* bixbyite In2O3, Au_In center, charge +2, on the In site with 6 O at 2.18 Å, atom: Au with 6 O at 2.03 Å, part of the defect: r²SCAN QTAIM atomic charge of Au in the ground state 1.59 e
* HF on W(110) bearing a (2×1) half layer of O at threefold sites, adsorbed as the whole molecule, 0.88 per square nanometre: rev-vdW-DF2 shortest bond from adsorbate F to surface W 2.51 Å